Within r²SCAN+rVV10, tetragonal Cu<sub>2</sub>InGaSe<sub>4</sub> in I-4, no. 82 is found to have a volume per atom of 22.8 A^3/atom.
In the lab, LiI (Fm-3m) shows a band gap of 5.9 eV. Within DFT (PBE), LiI in Fddd is found to have a calculated band gap of 4.47 eV.